{"compound": "Pt3 Sr1", "space_group": "R-3m, No. 166", "system": "neutral Pt monovacancy (V_Pt) (site 3 of 3), supercell of 36 atoms", "method": "r2SCAN-L", "mean density of states in a window of roughly ±0.4 eV centred on EF [states/eV per atom]": 0.583}
{"compound": "Al4 Mo1 Nb1 Ni2", "space_group": "P-4m2, No. 115", "system": "neutral Mo-on-Al antisite (Mo_Al) (next to 4 Al, 2 Mo, 2 Nb and 4 Ni), relative to the pure elements, supercell of 32 atoms", "method": "DFT-HSE06", "remark": "doubtful: it includes the strain energy of another functional's geometry", "defect formation enthalpy ΔHf [eV]": 0.9}
{"compound": "nickel disilicide(311) surface", "space_group": "Fm-3m, No. 225", "system": "14.6 Å thick", "method": "DFT-PBEsol", "theoretical band gap Eg [eV]": 0.0}
{"compound": "Al3 As4 Ga4 P3", "space_group": "Cm, No. 8", "system": "Hg dopant on an Al site (Hg_Al) (next to 2 As and 2 P), substitution level 1/6", "method": "DFT-PBEsol", "theoretical maximum gap around the Fermi energy [eV]": 0.959, "theoretical gap between the highest occupied and lowest unoccupied levels [eV]": 0.000}
{"compound": "layered LiRhO2", "system": "Mg dopant on a Li site (Mg_Li), substitution level 1/13", "method": "DFT-r2SCAN", "remark": "doubtful", "M_tot per cell [μ_B]": 0.952}
{"compound": "germanium monotelluride", "space_group": "Pnma, No. 62", "method": "DFT (LDA)", "theoretical band gap Eg [eV]": 0.3, "experiment": "GeTe (amorphous): optical gap 0.7 eV (amorphous)"}
{"compound": "B1 Ni2 Pd1(001) surface", "space_group": "Cmcm, No. 63", "system": "6.6 Å thick", "method": "EV93", "mean density of states in a window of roughly ±0.2 eV centred on EF [states/eV per atom]": 0.677}
{"compound": "Ga4Al4N7As", "space_group": "Cm", "method": "MS-B86bl", "remark": "doubtful: it includes the strain energy of another functional's geometry", "ΔEf [eV atom⁻¹]": -0.6}
{"compound": "Zr2CuP", "space_group": "Amm2", "method": "DFT-PBEsol", "mean density of states in a window of roughly ±0.4 eV centred on EF [states/eV per atom]": 0.640}
{"compound": "MoIr3", "space_group": "P63/mmc", "method": "optB86b-vdW", "remark": "doubtful: it includes the strain energy of another functional's geometry", "ΔEf [eV atom⁻¹]": -0.3}
{"compound": "K1 Rh1 S2", "space_group": "C2/m, No. 12", "method": "DFT-HSE06", "bulk elastic modulus [GPa]": 73}
{"compound": "Ta2O5", "space_group": "Cmmm", "system": "V substituting for Ta, 1 in 8", "method": "r2SCAN+rVV10", "energy of substitution [eV]": 2.5}